1. Ba<sub>2</sub>Mg<sub>2</sub>CuAg [Imma]: PET-MAD-S 1.6 (machine-learned potential) formation energy per atom -0.13 eV/atom